A nitrogen monovacancy in zinc blende boron nitride (charge 0, spin 1/2, about D2d symmetry, nucleus: B with 4 N at 1.56 Å, 2.52 Å from the atom with the most spin, mean of 8 alike) was studied in hybrid DFT (HSE06) (remark: in a test radical the isotropic part was over 25% off the all-electron value), where its isotropic ¹¹B hyperfine coupling constant equals 7.49 MHz and its ¹¹B anisotropic hyperfine constant b (A∥ = a + 2b) equals 0.98 MHz.